With SevenNet-0 (machine-learned potential), we obtain for SnZrPb₂O₆ (P4/mmm, no. 123) a lowest q = 0 optical phonon frequency ν_opt (minus sign if imaginary) of -161.2 cm⁻¹.